First-principles data

An ordered monolayer of the thiol C8H18S (R-SH → RS* + ½ H2, R = octyl) on bare RuAl(110) (3.99 molecules per nm², 1 per cell) was studied in r²SCAN+rVV10 on rev-vdW-DF2 geometries (remark: not checked against measurements; r2SCAN+rVV10's magnetism here may be an artefact), where its reaction energy per molecule relative to the uncoated surface and gas-phase molecules (negative = favorable) equals -2.89 eV and its bare-substrate work function equals 4.81 eV.
Within BEEF-vdW on rev-vdW-DF2 geometries, an ordered monolayer of the carboxylic acid C12H24O3 (R-COOH → RCOO* + H*, R = 11-hydroxyundecyl, H* on a surface anion) on bare (101)-oriented anatase TiO2 substrate (2.58 molecules per nm², 1 per cell) (remark: not checked against measurements) is found to have a reaction energy per molecule relative to the uncoated surface and gas-phase molecules (negative = favorable) of -1.70 eV.